1. a-ZrO2 covered by crystalline W3Zr, interfacial oxygen 2 nm⁻²: DFT (r2SCAN) (remark: a learned potential made the glass) work function of the parted electrode 4.229 eV, unrelaxed work of separation 4.052 J/m²
2. a-ZrO2 covered by MgRu: DFT (r2SCAN) (remark: a learned potential made the glass) work function of the parted electrode 3.337 eV, unrelaxed work of separation 2.128 J/m²
3. a-Al2O3 covered by Tc3Al: DFT (r2SCAN) (remark: a learned potential made the glass) work function of the parted electrode 4.167 eV, unrelaxed work of separation 1.965 J/m²
4. a-HfSiO4 covered by crystalline Ti3TaC4, interfacial oxygen 2 nm⁻²: DFT (r2SCAN) (remark: a learned potential made the glass) work function of the parted electrode 4.585 eV, unrelaxed work of separation 2.138 J/m²
5. a-HfO2 covered by AgMn: DFT (r2SCAN) (remark: a learned potential made the glass) work function of the parted electrode 3.992 eV, unrelaxed work of separation 0.584 J/m²
6. a-ZrO2 covered by crystalline V3YN4, interfacial oxygen 2 nm⁻²: DFT (r2SCAN) (remark: a learned potential made the glass) work function of the parted electrode 4.167 eV, unrelaxed work of separation 3.133 J/m²
7. a-ZrO2 covered by largely disordered Al3Be, interfacial oxygen 4.5 nm⁻²: DFT (r2SCAN) (remark: a learned potential made the glass) work function of the parted electrode 4.475 eV
8. a-ZrO2 covered by crystalline Nb3ZrC4, interfacial oxygen 4.5 nm⁻²: DFT (r2SCAN) (remark: a learned potential made the glass) work function of the parted electrode 5.028 eV
9. a-Al2O3 covered by PtSi3: DFT (r2SCAN) (remark: a learned potential made the glass) work function of the parted electrode 4.736 eV, unrelaxed work of separation 1.827 J/m²
10. a-HfSiO4 covered by crystalline Hf3Ti, interfacial oxygen 7 nm⁻²: DFT (r2SCAN) (remark: a learned potential made the glass) work function of the parted electrode 3.970 eV, unrelaxed work of separation 1.536 J/m²
11. a-HfO2 covered by largely disordered AuCd, interfacial oxygen 2 nm⁻²: DFT (r2SCAN) (remark: a learned potential made the glass) work function of the parted electrode 5.018 eV, unrelaxed work of separation 2.181 J/m²
12. a-Al2O3 covered by largely disordered TiZr, interfacial oxygen 4.5 nm⁻²: DFT (r2SCAN) (remark: a learned potential made the glass) work function of the parted electrode 3.507 eV
13. a-Al2O3 covered by largely disordered CdPt, interfacial oxygen 7 nm⁻²: DFT (r2SCAN) (remark: a learned potential made the glass) work function of the parted electrode 4.650 eV
14. a-Al2O3 covered by TiW: DFT (r2SCAN) (remark: a learned potential made the glass) work function of the parted electrode 3.509 eV, unrelaxed work of separation 3.388 J/m²
15. a-HfSiO4 covered by crystalline Mo3Ta, interfacial oxygen 4.5 nm⁻²: DFT (r2SCAN) (remark: a learned potential made the glass) work function of the parted electrode 5.002 eV, unrelaxed work of separation 1.793 J/m²
16. a-Al2O3 covered by crystalline NbPt, interfacial oxygen 7 nm⁻²: DFT (r2SCAN) (remark: a learned potential made the glass) work function of the parted electrode 5.237 eV, unrelaxed work of separation 2.880 J/m²
17. a-HfO2 covered by crystalline Ta3YN4, interfacial oxygen 2 nm⁻²: DFT (r2SCAN) (remark: a learned potential made the glass) work function of the parted electrode 4.438 eV, unrelaxed work of separation 4.015 J/m²
18. a-HfO2 covered by Ru3Ag: DFT (r2SCAN) (remark: a learned potential made the glass) work function of the parted electrode 4.196 eV, unrelaxed work of separation 1.164 J/m²
19. a-HfO2 covered by crystalline CuRh, interfacial oxygen 7 nm⁻²: DFT (r2SCAN) (remark: a learned potential made the glass) work function of the parted electrode 6.166 eV, unrelaxed work of separation 1.892 J/m²
20. crystalline TaW on amorphous ZrO2 with 2 O/nm² between them: DFT (r2SCAN) (remark: a learned potential made the glass) work function of the parted electrode 4.521 eV, unrelaxed work of separation 3.884 J/m²
21. a-HfSiO4 covered by largely disordered Ca3Zr, interfacial oxygen 4.5 nm⁻²: DFT (r2SCAN) (remark: a learned potential made the glass) work function of the parted electrode 2.830 eV
22. a-HfO2 covered by crystalline HfVN2, interfacial oxygen 7 nm⁻²: DFT (r2SCAN) (remark: a learned potential made the glass) work function of the parted electrode 5.332 eV
23. a-ZrO2 covered by crystalline Ta3ZrN4, interfacial oxygen 2 nm⁻²: DFT (r2SCAN) (remark: a learned potential made the glass) work function of the parted electrode 5.514 eV, unrelaxed work of separation 2.263 J/m²
24. a-ZrO2 covered by CoTc: DFT (r2SCAN) (remark: a learned potential made the glass) work function of the parted electrode 4.378 eV, unrelaxed work of separation 2.668 J/m²